Calculated properties

When an O atom (bonded to 2 In and 1 Zn; 3.46 Å from the defect) at an O vacancy (charge +2; the missing O was bonded to 2 Ga and 1 Zn; nearest metals Zn at 2.3 Å, Ga at 2.5 Å, Ga at 2.7 Å, In at 3.3 Å and Ga at 3.8 Å) in reduced-density amorphous InGaZnO4 (ρ = 5.24 g cm⁻³) is calculated with DFT-r2SCAN (remark: not checked against measurements; a learned potential made the glass; includes a lasting rearrangement of the glass; without the cell's charged background, about 0.2 eV higher per unit of positive charge; with the core hole its sign may differ), the initial-state O 1s binding-energy shift (relative to its element's mean in the defect-free film) is -0.20 eV and the initial-state O 1s binding-energy shift (relative to the same atom without the defect) is 0.42 eV.